Calculated properties

A15 V3Au (space group #223) was studied in MACE-MPA-0 (machine-learned potential), where its formation energy from the elements equals 0.0 eV/atom. BaWS4 (space group I41/a) was studied in r²SCAN, where its formation energy from the elements equals -1.3 eV/atom. Within LAK, La1 N1 (space group #194) (remark: doubtful: it includes the strain energy of another functional's geometry) is found to have a formation energy from the elements of -1.5 eV/atom. Measurements on La1 N1 (NaCl type, Fm-3m) find a formation enthalpy of -72 kcal/mol. H1 K3 Te1 (space group #221) was studied in DFT-LDA, where its formation energy from the elements equals -0.9 eV/atom.